First-principles data

When Au3CuSn4 in C2/m (ε_biax = -1% in the (001) plane) is calculated with PBEsol, the near-Fermi-level density of states (DOS, window half-width ≈ 0.2 eV) is 0.331 states/eV per atom, the total energy per atom referenced to zero strain is 1.680 meV atom⁻¹ and the average of the two in-plane principal stresses (tension taken as positive) is -1.169 GPa.
We ran r2SCAN on K2MgC2O6 in R-3m and found that its calculated band gap is 4.84 eV.
We ran rev-vdW-DF2 on TaWO4 in I-4m2 and found that its near-Fermi-level density of states (DOS, window half-width ≈ 0.2 eV) is 0.232 states/eV per atom.
When Ge2As2Te5 in P-3m1 (ε_biax = -1.2% in the (0001) plane) is calculated with rVV10, the calculated direct gap Eg,dir is 0.432 eV.